Q: What does r2SCAN+U give for Sr4Fe4O11 [Cmmm, no. 65]?
A: The magnetic moment per atom is 0.00 μ_B/atom.

Q: What does DFT (r2SCAN) give for the (1 1 1) surface plane of Cu5Nb4O12 [C2/m, no. 12] (remark: may be polar)?
A: The surface energy γ is 0.73 J/m2.

Q: What does r2SCAN+D4 give for Al4SbSiTe3 [P3m1, no. 156]?
A: The D_calc is 3.97 g/cc and the formation energy with respect to competing phases is 37 meV atom⁻¹.

Task: estimate the DFT (PBEsol) result for MoBe2 [Fd-3m, no. 227].
Answer: K0 209 GPa

Task: estimate the r2SCAN+rVV10 result for In2(CN2)3 [P321, no. 150].
Answer: D_calc 3.82 g/cc, formation energy with respect to competing phases 18 meV atom⁻¹ and cohesive energy 5.25 eV/atom

Task: estimate the r2SCAN+rVV10 result for the (0 1 1) surface plane of LiMgMnIn12Ga2As16 [C2, no. 5].
Answer: surface energy γ 0.71 J/m2

Task: estimate the DFT (r2SCAN) result for Ba5O4Te [Cmmm].
Answer: formation energy -2.61 eV/atom

Q: What does r2SCAN+rVV10 give for Sr2Ca2GeTe2 [Fdd2, no. 43]?
A: The cell volume per atom is 31.5 Å3/atom.

Task: estimate the r2SCAN0 result for CdPd7BrF15 [P1, no. 1].
Answer: formation energy -1.67 eV/atom

Q: What does DFT (r2SCAN) give for SrSiN2 [P21/c]?
A: The magnetic moment per atom is 0.00 μ_B/atom.

Q: What does hybrid DFT (HSE06) give for LiAcMo6Se6S2 [P-1]?
A: The theoretical energy band gap is 1.56 eV.

Q: What does r2SCAN+rVV10 give for PbO [Aem2, no. 39]?
A: The formation energy is -1.26 eV/atom.
As measured, PbO (β (yellow)) has a formation enthalpy of -51.94 kcal/mol (298 K).